PBEsol (partly with r2SCAN force constants) + T-matrix and Boltzmann transport predicts that Ga incorporated on the C sublattice in 3C-silicon carbide (charge +1, 2 unpaired electrons, no free-carrier scattering) (remark: the same calculation in r2SCAN missed its lab check on dopants that give free carriers; the defect's scattering is probably a little low; leaves out scattering by the defect's spin or reorientation; may not be converged in the phonon mesh; rough, as it's largely extrapolated to long waves; rough, as its electronic state depends on the k-points; sensitive to a small gap between the defect's levels) has a κ_lat(300 K) at a defect concentration of 1×10²¹ cm⁻³ of 53.4 W/m-K.

r2SCAN + T-matrix and Boltzmann transport gives Si incorporated on the Ga sublattice in indium gallium zinc oxide (ZnInGaO₄) in No. 160 (ordered model, charge +1, no free-carrier scattering, 1e20 defects/cm³) (remark: this method missed its lab check on dopants that give free carriers; the defect's scattering is probably a little low; the real, disordered material conducts heat much less well) a lattice thermal conductivity along the c axis at 300 K of 16.6 W/m-K.